Computed values

* CsLaSe4Sn in P2_1, no. 4: r2SCAN+rVV10 formation energy per atom -1.43 eV per atom
* As2La2Pd in P6_3/mmc, no. 194: r2SCAN+rVV10 formation energy per atom -1.57 eV per atom